DFT results

compound & case & theory & remark & relative energy ΔE referenced to 0.5 perovskite SrTiO3 and 0.5 perovskite CaZrO3 [meV per formula unit] \\
\hline
SrTiO3–CaZrO3 perovskite superlattice with (111) orientation & alternating 1 and 1 cation planes, zero stress & HSE06 on r²SCAN+rVV10 geometries & not checked against measurements & 123.5 \\